We ran r2SCAN meta-GGA on interstitial Br diffusion in InGaZnO4 (IGZO) [No. 10] (with its cations ordered, path: the lowest for long-range travel along one line, charge +1) (remark: a rival form or path lies close; not checked against measurements) and found that its diffusion barrier at -1.5% volume change under isotropic (hydrostatic) strain is 1.161 eV, its diffusion barrier at +1.5% volume change under isotropic (hydrostatic) strain is 1.238 eV, its hopping barrier for (001) biaxial strain of -2% is 0.812 eV, its activation energy for migration with uniaxial stress along [100] giving -1% strain is 1.027 eV and its activation energy for migration with uniaxial stress along [100] giving +1% strain is 1.360 eV.
We ran r2SCAN meta-GGA on interstitial Li diffusion in cubic calcium fluoride (path: the lowest for long-range travel, charge +1) (remark: not checked against measurements) and found that its diffusion barrier at -1.5% volume change under isotropic (hydrostatic) strain is 1.311 eV, its diffusion barrier at +1.5% volume change under isotropic (hydrostatic) strain is 1.146 eV, its lowest migration barrier over all orientations under -2% biaxial strain in the (001) plane is 1.365 eV, its lowest migration barrier over all orientations under +2% biaxial strain in the (001) plane is 1.043 eV, its diffusion barrier for the most favourable orientation under uniaxial [110] loading, strain -1% is 1.203 eV and its diffusion barrier for the most favourable orientation under uniaxial [110] loading, strain +1% is 1.162 eV.
We ran r2SCAN meta-GGA on C migration by the interstitial mechanism in zinc-blende GaP [F-43m] (path: the lowest for long-range travel, charge 0) (remark: not checked against measurements) and found that its diffusion barrier at -1.5% volume change under isotropic (hydrostatic) strain is 0.826 eV, its diffusion barrier at +1.5% volume change under isotropic (hydrostatic) strain is 0.834 eV, its lowest migration barrier over all orientations under -2% biaxial strain in the (001) plane is 1.022 eV, its lowest migration barrier over all orientations under +2% biaxial strain in the (001) plane is 0.790 eV, its diffusion barrier for the most favourable orientation under uniaxial [110] loading, strain -1% is 0.897 eV and its diffusion barrier for the most favourable orientation under uniaxial [110] loading, strain +1% is 0.797 eV.
When interstitial Ti diffusion in zincblende boron nitride (path: the lowest for long-range travel, charge +2) is calculated with r2SCAN meta-GGA (remark: a rival form or path lies close; not checked against measurements), the diffusion barrier at -1.5% volume change under isotropic (hydrostatic) strain is 1.168 eV, the diffusion barrier at +1.5% volume change under isotropic (hydrostatic) strain is 1.149 eV, the lowest migration barrier over all orientations under -2% biaxial strain in the (001) plane is 1.032 eV, the lowest migration barrier over all orientations under +2% biaxial strain in the (001) plane is 1.084 eV, the diffusion barrier for the most favourable orientation under uniaxial [110] loading, strain -1% is 1.060 eV and the diffusion barrier for the most favourable orientation under uniaxial [110] loading, strain +1% is 1.127 eV.
We ran r2SCAN meta-GGA on interstitial H diffusion in zincblende SiGe [No. 216] (an ordered alloy, path: the lowest for long-range travel, charge +1) (remark: not checked against measurements) and found that its diffusion barrier at -1.5% volume change under isotropic (hydrostatic) strain is 0.584 eV, its diffusion barrier at +1.5% volume change under isotropic (hydrostatic) strain is 0.671 eV, its lowest migration barrier over all orientations under -2% biaxial strain in the (001) plane is 0.541 eV, its lowest migration barrier over all orientations under +2% biaxial strain in the (001) plane is 0.684 eV, its diffusion barrier for the most favourable orientation under uniaxial [110] loading, strain -1% is 0.617 eV and its diffusion barrier for the most favourable orientation under uniaxial [110] loading, strain +1% is 0.648 eV.
We ran r2SCAN meta-GGA on vacancy-mediated B diffusion on the C sublattice in 4H-silicon carbide [No. 186] (path: the lowest for long-range travel within one plane, charge +1) (remark: a rival form or path lies close; not checked against measurements) and found that its diffusion barrier at -1.5% volume change under isotropic (hydrostatic) strain is 5.420 eV, its diffusion barrier at +1.5% volume change under isotropic (hydrostatic) strain is 5.311 eV, its hopping barrier for (001) biaxial strain of -2% is 5.522 eV, its hopping barrier for (001) biaxial strain of +2% is 5.199 eV, its diffusion barrier for the most favourable orientation under uniaxial [100] loading, strain -1% is 5.242 eV and its diffusion barrier for the most favourable orientation under uniaxial [100] loading, strain +1% is 5.197 eV.
We ran r2SCAN meta-GGA on Ti migration by the interstitial mechanism in zinc-blende GaAs [F-43m] (path: the lowest for long-range travel, charge +1) (remark: this method missed its lab check) and found that its diffusion barrier at -1.5% volume change under isotropic (hydrostatic) strain is 1.614 eV, its diffusion barrier at +1.5% volume change under isotropic (hydrostatic) strain is 1.454 eV, its lowest migration barrier over all orientations under -2% biaxial strain in the (001) plane is 1.635 eV, its lowest migration barrier over all orientations under +2% biaxial strain in the (001) plane is 1.380 eV, its diffusion barrier for the most favourable orientation under uniaxial [110] loading, strain -1% is 1.533 eV and its diffusion barrier for the most favourable orientation under uniaxial [110] loading, strain +1% is 1.480 eV.
When Al migration by the vacancy mechanism in Mo [Im-3m] (path: the lowest for long-range travel, on Mo's site, paired with a vacancy of Mo) is calculated with DFT (PBEsol) (remark: a rival form or path lies close; this method missed its lab check), the diffusion barrier at -1.5% volume change under isotropic (hydrostatic) strain is 1.420 eV, the diffusion barrier at +1.5% volume change under isotropic (hydrostatic) strain is 1.442 eV, the lowest migration barrier over all orientations under -2% biaxial strain in the (110) plane is 1.312 eV, the lowest migration barrier over all orientations under +2% biaxial strain in the (110) plane is 1.332 eV, the diffusion barrier for the most favourable orientation under uniaxial [100] loading, strain -1% is 1.408 eV and the diffusion barrier for the most favourable orientation under uniaxial [100] loading, strain +1% is 1.407 eV.
When interstitial Ta diffusion in m-hafnium oxide (path: the lowest for long-range travel along one line, charge +2) is calculated with r2SCAN meta-GGA (remark: a rival form or path lies close; the supercell may bias an open shell's anisotropy; not checked against measurements), the diffusion barrier at -1.5% volume change under isotropic (hydrostatic) strain is 2.777 eV, the diffusion barrier at +1.5% volume change under isotropic (hydrostatic) strain is 2.749 eV, the hopping barrier for (001) biaxial strain of -2% is 2.979 eV, the hopping barrier for (001) biaxial strain of +2% is 2.475 eV, the activation energy for migration with uniaxial stress along [100] giving -1% strain is 2.737 eV and the activation energy for migration with uniaxial stress along [100] giving +1% strain is 2.771 eV.
We ran r2SCAN meta-GGA on interstitial Ar diffusion in β-gallium oxide (path: the lowest for long-range travel along one line, charge 0) (remark: not checked against measurements) and found that its diffusion barrier at -1.5% volume change under isotropic (hydrostatic) strain is 0.322 eV, its diffusion barrier at +1.5% volume change under isotropic (hydrostatic) strain is 0.312 eV, its hopping barrier for (001) biaxial strain of -2% is 0.336 eV, its hopping barrier for (001) biaxial strain of +2% is 0.296 eV, its activation energy for migration with uniaxial stress along [100] giving -1% strain is 0.307 eV and its activation energy for migration with uniaxial stress along [100] giving +1% strain is 0.322 eV.
We ran DFT (PBEsol) on vacancy-mediated Pt diffusion on the Rh sublattice in Rh (rhodium) (path: the lowest for long-range travel) (remark: a rival form or path lies close; this method missed its lab check) and found that its diffusion barrier at -1.5% volume change under isotropic (hydrostatic) strain is 2.109 eV, its diffusion barrier at +1.5% volume change under isotropic (hydrostatic) strain is 1.953 eV, its lowest migration barrier over all orientations under -2% biaxial strain in the (111) plane is 2.101 eV, its lowest migration barrier over all orientations under +2% biaxial strain in the (111) plane is 1.825 eV, its diffusion barrier for the most favourable orientation under uniaxial [100] loading, strain -1% is 1.987 eV and its diffusion barrier for the most favourable orientation under uniaxial [100] loading, strain +1% is 1.894 eV.
When interstitial Ta diffusion in HfZrO4 (HZO) [No. 7] (an ordered alloy, path: the lowest for long-range travel along one line, charge +2) is calculated with r2SCAN meta-GGA (remark: a rival form or path lies close; the supercell may bias an open shell's anisotropy; not checked against measurements), the diffusion barrier at -1.5% volume change under isotropic (hydrostatic) strain is 2.636 eV, the diffusion barrier at +1.5% volume change under isotropic (hydrostatic) strain is 2.486 eV, the hopping barrier for (001) biaxial strain of -2% is 2.627 eV, the activation energy for migration with uniaxial stress along [100] giving -1% strain is 2.665 eV and the activation energy for migration with uniaxial stress along [100] giving +1% strain is 2.477 eV.